Computed values

Task: estimate the TPSS result for monoclinic Au$_2$Ge$_2$BiSb [Pm] (remark: doubtful: it includes the strain energy of another functional's geometry).
Answer: mixing enthalpy with respect to P3m1 AuGeBi and P3m1 AuGeSb 4.712 meV/atom